Computed values

compound & symmetry & case & method & remark & result \\
\hline
EtNH2 adsorbed on bare W(110) & - & 0.88 intact molecules per nm² & r2SCAN+rVV10 & - & total Bader charge summed over the adsorbate atoms, net of nuclear charge 0.06 e; ΔΦ -1.00 eV \\
hydroxylated m-HfO2(-111) with terminal and bridging OH coverages of 2.3 and 2.3 nm⁻² & - & B atom (bonded to 3 Cl, and to O of the surface) of intact adsorbed BCl3, coverage 0.76 × 10¹⁴ cm⁻² & r2SCAN+rVV10 & a bond of the surface opens & minimum B–Cl bond length 1.83 Å; B-Cl bond length (max) 2.04 Å; boron–oxygen bond distance to the surface 1.38 Å; height h above the top non-H atom of the adsorbate-free slab 0.6 Å \\
AlZr & Cmcm & interstitial Al (Al_i) & PBEsol + transition-state theory with r2SCAN vibrations & the same calculation in r2SCAN missed its lab check on diffusion in compounds & log10 D_d ∥ a (defect diffusivity in cm²/s, T = 300 °C) -5.2 \\
interstitially incorporated Cu in amorphous Ru37Ta37N26 & - & relaxation started from the biggest holes in the network, averaged over sites & r2SCAN & a learned potential made the glass & Q_B(Cu) at the TS of the lowest-E_a hop 0.10 e; atomic volume of Cu from Bader analysis, saddle point of the easiest hop 11.9 Å^3; Cu magnetic moment at the saddle point of the easiest hop 0.0 Bohr magnetons; nearest-neighbor distance of Cu at the saddle point of the lowest-barrier hop 1.93 Å \\
Au ad-cluster of 2 atoms on Ru(0001) & - & not reacted with the substrate & RPBE & the same calculation in r2SCAN+rVV10 missed its lab check & energy of the heaped or upright form less the flat-lying form 1.32 eV \\
the aqueous conversion of [TaF(OH)5]⁻ (octahedral, singlet) to [TaOF(OH)3(H2O)]⁻ (octahedral, singlet) & - & balanced by liquid water & r2SCAN-D4/SMD//B3LYP-D4 with no outer waters & not checked against measurements & ΔG° at 25 °C 3.2 kJ mol⁻¹ \\
bare (0001) face of cobalt & - & tetrakis(dimethylamido)hafnium adsorbed on a full inhibitor layer of acetic acid (bound by AcOH → C2H3O2* + ½ H2; 6.8 per nm²), less one molecule per cell,, 1.47 nm² slab cell, gas phase at 10 Pa & transition-state theory on optB88-vdW//r2SCAN+rVV10 & not checked against measurements; the inhibitors move aside, over an unknown barrier; with estimated vibrations & log10 θ_eq of the intact molecule at 250 °C, neglecting reactions -6.5 \\
aluminum on Ni sites in the NiAl(110) / Si-terminated 3C-SiC(111) coincidence interface & - & substituting on the most open Ni site, one antisite atom per 1.16 nm², matched at 10:14 surface cells, rotated by 10.9°, SiC strained by 1.4% and -0.6% & r2SCAN & not checked against measurements; an idealized interface, with no sites tried inside the SiC & segregation energy from substitutional solution in the NiAl bulk (negative when the solute is bound) -0.59 eV \\
β-ZrF4(100) & - & reaction Zr* + 4 F* + 3 CH4(g) → Zr vacancy + ZrF(CH3)3(g) + 3 HF(g) at a top Zr atom (originally bonded to 6 F), 1.54 nm² cell & RPBE//r2SCAN+rVV10 & r2SCAN+rVV10 missed its lab check on which materials etch & ΔE_rxn per atom removed (overall reaction) 7.90 eV \\
gallium zinc oxide (amorphous, 5 Ga per 1 Zn) & - & Ga atom (neighbours O at 1.86, 1.88, 1.96 and 2.00 Å; H at 1.78 Å; nearest metal Ga at 3.00 Å; 1.78 Å from the defect) at an O vacancy holding one H (charge 0; as H on metal; the missing O was bonded to 3 Ga; nearest metals Ga at 1.6 Å, Ga at 1.8 Å, Ga at 2.0 Å, Ga at 3.5 Å and Ga at 3.5 Å) & HSE06 on r2SCAN geometries & a learned potential made the glass; the structure isn't a minimum in HSE06; this form is never the stable one in HSE06 & N_s↑ − N_s↓ in the atom's PAW sphere 0.017 electrons; p-electron spin moment of the atom within its PAW sphere 0.025 electrons; d contribution to the atomic spin moment inside the PAW sphere 0.008 electrons \\
Y,F-codoped polar orthorhombic ZrO2 (Pca2₁) with Y on 6.25% of cation sites and F on 3.12% of anion sites & - & no applied stress, one SQS realization with cell contents Zr30Y2O62F2 & HSE06 & - & mean strain-clamped static permittivity, electronic plus ionic 24.2; ε_a at fixed strain (static, long axis) 20.5; ε_22^S (static) 25.9; static dielectric constant along the polar c axis at fixed strain 26.2 \\
decomposition of adsorbed CH2CCH to adsorbed CH2C and adsorbed CH on Al/Rh-terminated RhAl(110) & - & - & rev-vdW-DF2 & - & length of the breaking C-C bond at the TS 2.09 Å; abs(ν_imag) at the TS, rigid slab 181 cm-1; net charge on the adsorbate at the saddle point (Bader partitioning) -1.23 e; zero-point vibrational energy correction to the forward reaction barrier -0.08 eV \\